{"formula": "ordered HfSe1.25Te0.75", "sg": "#6", "xc": "N12-SX", "calculated direct gap Eg,dir [eV]": 0.583}
{"formula": "hafnium platinum nickel silicide (HfPt2NiSi4)", "sg": "#6", "case": "substitutional gold on the platinum site (9-fold site), 1 out of 8", "xc": "r2SCAN", "cell length a [Å]": 5.416, "b [Å]": 3.718, "cell length c [Å]": 5.971, "⟨d⟩ from the doped site to its 9 NNs [Å]": 2.706, "relative change in mean atomic volume [%]": 0.787}
{"formula": "PdNiCuGa intermetallic", "sg": "#119", "xc": "HSEsol", "density of states within about 0.4 eV of the Fermi energy [states/eV per atom]": 0.216}
{"formula": "yttrium nickel silicide (YNiSi)", "sg": "#109", "case": "substitutional cobalt on the nickel site, 1 out of 10", "xc": "HSE06", "ΔE_sub [eV]": 1.2}